DFT results

r²SCAN+rVV10 gives Cs3Br3F [No. 12] a hole mass (at 12° from c) of 1.9 m_e and a hole mass (at 12° from the normal to the bc plane) of 18 m_e.
r²SCAN+U predicts that Mn2Li12O9 [No. 1] has a hole mass (at 13° from a) of 8.1 m_e, a hole mass (at 10° from the normal to the ac plane) of 23 m_e and a hole mass (at 8° from the normal to the ab plane) of 27 m_e.
r²SCAN+U predicts that URb2Cl4F2 [No. 12] has a hole mass (along b) of 5.7 m_e, a hole mass (at 4° from c) of 21 m_e and a hole mass (at 4° from the normal to the bc plane) of 31 m_e.
r²SCAN+U gives LiFeVP2O10H2 [No. 1] a hole mass (at 6° from c) of 4.2 m_e and a hole mass (at 11° from b) of 12 m_e.